formula & space group & case & method & remark & result \\
\hline
tetragonal SrCaCr2O8 & I-4m2 & neutral chromium vacancy defect (site 2 of 2), 36-atom supercell & DFT-PBEsol & - & total spin magnetic moment of the cell 6 μ_B; largest atomic spin magnetic moment 1.362 μ_B \\
monoclinic Sc8As4S3 & C2/m & neutral arsenic-on-sulfur antisite (site 1 of 2), relative to the pure elements, supercell of 30 atoms & DFT-r2SCAN & - & defect formation enthalpy ΔH_f 1.1 eV \\
tetragonal Ca2Pt3CuAs4 & P-4m2 & - & DFT-PBEsol & - & N(E) within ~0.4 eV of E_F 0.343 states/eV per atom \\
rhombohedral Ba2GaAl & R3m & - & r²SCAN+SOC & - & N(E) within ~0.4 eV of E_F 0.756 states/eV per atom \\
monoclinic LuBiO4 (001) & P2/c & film thickness 10.8 Å & vdW-DF2 & - & conduction band minimum below the vacuum level 6.6 eV \\
hexagonal Zr3Co2PtAl3 (10-10) & P-62m & film thickness 6.0 Å & DFT-HSE06 & doubtful: it includes the strain energy of another functional's geometry & surface formation energy 2.2 J m⁻² \\
orthorhombic Ca2Pd2Cu (100) & Fdd2 & film thickness 9.6 Å & DFT-HSE06 & - & N(E) within ~0.2 eV of E_F 0.296 states/eV per atom \\
monoclinic RuCo2Ni2Al5 (11-20) & Cm & film thickness 8.1 Å & DFT-PBEsol & - & workfunction 4.9 eV \\
rhombohedral MgRh4Zn3 (11-20) & R-3m & film thickness 10.6 Å & DFT-PBEsol & - & workfunction 4.7 eV \\
MgZn3SSe3 & Cm & (010) surface, 8.0 Å film & DFT-HSE06 & - & ionization energy 6.6 eV \\
monoclinic AsSeCl & P21/m & sheet, 2 monolayers & r²SCAN+D3(BJ) & - & ionization energy 6.2 eV \\
rhombohedral BaLaNO (11-20) & R3m & film thickness 7.5 Å & TM & - & ionization energy 2.2 eV \\
Y4AlCl5 & C2/m & (010) surface, 5.6 Å film & DFT-PBEsol & - & workfunction 3.1 eV \\
tetragonal HfPt9Zn2 & P4/mmm & palladium on the platinum site (site 3 of 4), 1 of 18 replaced & HSEsol & - & N(E) within ~0.4 eV of E_F 0.541 states/eV per atom \\
orthorhombic ZrIrSi (100) & Pnma & film thickness 6.5 Å & HISS+SOC & - & N(E) within ~0.2 eV of E_F 0.490 states/eV per atom \\
monoclinic PbSnSSe (010) & Cm & film thickness 6.3 Å & DFT-PBEsol & - & conduction band minimum below the vacuum level 4.1 eV \\
HInO2 & P213 & Pb substituting for In, 1 in 8 & GAM & - & substitution energy E_sub 1.9 eV \\
rhombohedral In6ReO12 & R-3 & neutral oxygen vacancy defect (4-fold site), 38-atom supercell & DFT-r2SCAN & - & total spin magnetic moment of the cell 2 μ_B; largest atomic spin magnetic moment 0.493 μ_B \\
Y4Bi3 & I-43d & - & DFT-r2SCAN & - & unit cell dimension a 9.377 angstrom \\
B3PAsSb & Cm & - & DFT-r2SCAN & - & electron effective mass m* 0.29 m_e \\
orthorhombic disilver selenide (100) & Pnma & film thickness 10.5 Å & HISS & doubtful: it includes the strain energy of another functional's geometry & surface formation energy 0.3 J m⁻² \\
rhombohedral Ga2Al2N3P (11-20) & R3m & film thickness 8.2 Å & DFT-PBEsol & - & conduction band minimum below the vacuum level 4.0 eV \\
monoclinic TiNbN2 & P2/m & - & vdW-DF-C09 & - & N(E) within ~0.4 eV of E_F 0.436 states/eV per atom \\
tetragonal BeCu2SiSe4 & I-42m & - & DFT-HSE06 & - & computed maximum bandgap in the neighbourhood of the Fermi energy 1.780 eV; computed E_LUMO − E_HOMO 1.780 eV \\
Pt2CuZn & R-3m & (11-20) surface, 6.9 Å film & DFT-HSE06 & - & computed electronic band gap 0.0 eV \\
Zr3Ti3Au2 & Pmm2 & neutral Zr-on-Au antisite (site 1 of 2), 32-atom cell, from the pure elements & WC & doubtful: it includes the strain energy of another functional's geometry & defect formation enthalpy ΔH_f 2.2 eV \\
cubic Ti3AlC & Pm-3m & bromine on the carbon site, 14.3% Br substitution & DFT-PBEsol & - & N(E) within ~0.4 eV of E_F 0.837 states/eV per atom \\
monoclinic Mg3Sn2ZnO6 & Pm & lead on the tin site (site 1 of 2), 1 of 4 replaced & DD-r²SCANH & - & computed maximum bandgap in the neighbourhood of the Fermi energy 3.510 eV; computed E_LUMO − E_HOMO 3.510 eV \\
hexagonal Mg3La (0001) & P63/mmc & film thickness 7.9 Å & vdW-DF-C09 & doubtful: it includes the strain energy of another functional's geometry & surface formation energy 1.0 J m⁻² \\
cubic LiMgPdSn (110) & F-43m & film thickness 4.5 Å & DFT-r2SCAN & - & surface formation energy 0.9 J m⁻² \\
trigonal CsScCdBr6 (11-20) & P312 & film thickness 14.0 Å & DFT-r2SCAN & doubtful: it includes the strain energy of another functional's geometry & surface formation energy 0.1 J m⁻² \\
rhombohedral La2FePdO6 (11-20) & R-3 & film thickness 5.6 Å & DFT-PBEsol & not the ground state & computed electronic band gap 0.4 eV \\